r²SCAN+rVV10 gives a free-standing (001) film of 6 cation layers cut from polar orthorhombic (Pca21) ZrO2 (polar axis c, 1×2 cell, with 2 × (OH⁻ added on the positive face and H⁺ added on the negative face), doped with 1 Zn for Zr and 1 O vacancy per 53 Å² cell, dopants in the outermost cation layer at the polarization's negative face) (remark: not checked against measurements) a Zn incorporation energy (source: wurtzite ZnO, sink: monoclinic ZrO2) of -0.052 eV per Zn.